At the GGA-PBE level, TaAlO<sub>4</sub> (P-4m2) shows a relative permittivity ε<sub>r</sub> (electronic contribution, averaged over directions) of 5.381.